Computed values

With r2SCAN+SOC, we obtain for Ga4In2P3Sb3 [P3m1, #156] a formation energy of -0.30 eV per atom.